Simulation summary

LAK predicts that layered perovskite Sr2TiO4 (ε_biax = +1% in the (110) plane) has a strain energy per atom of 2.108 meV per atom and an average in-plane normal stress (+ tensile, − compressive) of 2.762 GPa.
DFT (LDA) gives monoclinic ZrTi2GeO8 (Cm, no. 8) (shear strain of +1.5% between the [100] and [010] directions) a strain energy per atom of 0.277 meV per atom and a shear component of the stress tensor of 0.514 GPa.
DFT-PBEsol gives cubic ordered Al0.75Ga0.25Sb (P-43m, no. 215) (biaxially strained by +2% in the (001) plane, cell otherwise fixed) a strain energy per atom of 8.448 meV per atom and an average in-plane normal stress (+ tensile, − compressive) of 2.201 GPa.
PBE0 predicts that orthorhombic W2MoSi6 (C222, no. 21) (ε_biax = +1% in the (001) plane) (remark: doubtful: it includes the strain energy of another functional's geometry) has a strain energy per atom of 4.669 meV per atom.
DFT-PBEsol predicts that trigonal Al3P2As (P3m1, no. 156) (ε = +1.5% along [0001], all other strain components zero) has a strain energy per atom of 2.250 meV per atom and a longitudinal stress in uniaxial tension (+) or compression (−) of 2.311 GPa.
SevenNet-l3i5+D3(BJ) (machine-learned potential) gives wurtzite BeO (P63mc) (+3.6% biaxial strain in the (0001) plane, other dimensions held) a strain energy per atom of 27.82 meV per atom and an average in-plane normal stress (+ tensile, − compressive) of 16.85 GPa.
MACE-MPA-0 (machine-learned potential) predicts that cubic ThB6 (Pm-3m, no. 221) (ε_biax = +0.8% in the (001) plane) has a strain energy per atom of 1.818 meV per atom and an average in-plane normal stress (+ tensile, − compressive) of 3.623 GPa.
SevenNet-l3i5 (machine-learned potential) gives rhombohedral Ba3Mn2O8 (R-3m, no. 166) (ε = +1.5% along [0001], all other strain components zero) a strain energy per atom of 1.338 meV per atom and a longitudinal stress in uniaxial tension (+) or compression (−) of 1.727 GPa.
PET-OMAD-S (machine-learned potential) gives tetragonal Li4NbO4 (I4/m, no. 87) (biaxially strained by +1.5% in the (001) plane, cell otherwise fixed) a strain energy per atom of 2.867 meV per atom and an average in-plane normal stress (+ tensile, − compressive) of 2.771 GPa.
DFT-PBEsol predicts that a two-dimensional (2D) nanosheet of HfSe2 (isotropic in-plane strain of +1%) has a strain energy per atom of 1.976 meV per atom and a mean in-plane stress (σxx + σyy)/2 (negative in compression) of 0.837 N/m.
MACE-MPA-0 (machine-learned potential) predicts that tetragonal BaCaTiO4 (I4mm, no. 107) (biaxially strained by +1.6% in the (100) plane, cell otherwise fixed) has a strain energy per atom of 4.627 meV per atom and an average in-plane normal stress (+ tensile, − compressive) of 3.034 GPa.
PET-OMat-S+D3(BJ) (machine-learned potential) predicts that a sheet of HfZrS2Se2 (+3% biaxial strain in its plane) has a strain energy per atom of 17.96 meV per atom and a mean in-plane stress (σxx + σyy)/2 (negative in compression) of 2.324 N/m.
PBE+D3 predicts that monoclinic ordered In0.5Al0.5As0.5Sb0.5 (Pm, no. 6) (+1.5% uniaxial strain parallel to [100]) has a strain energy per atom of 1.499 meV per atom and a longitudinal stress in uniaxial tension (+) or compression (−) of 1.085 GPa.
PBE+rVV10L predicts that B1 PbSe (ε_biax = -2% in the (001) plane) has a strain energy per atom of 11.08 meV per atom and an average in-plane normal stress (+ tensile, − compressive) of -3.128 GPa.
GFN1-xTB (tight binding) predicts that a sheet of WMoS4 (+1.5% biaxial strain in its plane) has a strain energy per atom of 5.084 meV per atom and a mean in-plane stress (σxx + σyy)/2 (negative in compression) of 1.740 N/m.
MACE-MPA-0 (machine-learned potential) gives monoclinic ordered Sn0.1Ge0.6Si0.3 (Cm, no. 8) (+2.4% uniaxial strain parallel to [100]) a strain energy per atom of 4.491 meV per atom and a longitudinal stress in uniaxial tension (+) or compression (−) of 2.526 GPa.
DFT (LDA) gives hexagonal WS2 (P63/mmc, no. 194) (biaxially strained by +2.4% in the (0001) plane, cell otherwise fixed) a strain energy per atom of 18.56 meV per atom and an average in-plane normal stress (+ tensile, − compressive) of 6.952 GPa.
CHGNet 0.3.0 (machine-learned potential) gives orthorhombic Si2GeO6 (C222, no. 21) (ε_biax = -1.5% in the (100) plane) a strain energy per atom of 3.204 meV per atom and an average in-plane normal stress (+ tensile, − compressive) of -2.210 GPa.
GFN1-xTB (tight binding) gives Ga2Al5As7 (C2) (-3% biaxial strain in the (100) plane) a strain energy per atom of 12.09 meV per atom and an average in-plane normal stress (+ tensile, − compressive) of -2.993 GPa.
PET-MAD-S 1.6 (machine-learned potential) gives orthorhombic VReIrPt (Pmm2, no. 25) (ε_biax = -3% in the (001) plane) a strain energy per atom of 47.28 meV per atom and an average in-plane normal stress (+ tensile, − compressive) of -19.63 GPa.
DFT-PBE gives In2GaAlO6 (Cm) (-2.4% uniaxial strain along [100]) a strain energy per atom of 2.204 meV per atom and a longitudinal stress in uniaxial tension (+) or compression (−) of -2.281 GPa.
DFT (LDA) predicts that tetragonal Sr2HfSnO6 (P4/m, no. 83) (ε_biax = +2% in the (001) plane) has a strain energy per atom of 10.12 meV per atom and an average in-plane normal stress (+ tensile, − compressive) of 6.015 GPa.
DFT-PBE gives trigonal In2Ga4As5Sb (P3m1, no. 156) (-2% uniaxial strain parallel to [11-20]) a strain energy per atom of 2.774 meV per atom and a longitudinal stress in uniaxial tension (+) or compression (−) of -1.580 GPa.
DFT-PBE gives a two-dimensional (2D) nanosheet of WSeTe (isotropic in-plane strain of +2%) a strain energy per atom of 9.899 meV per atom and a mean in-plane stress (σxx + σyy)/2 (negative in compression) of 2.235 N/m.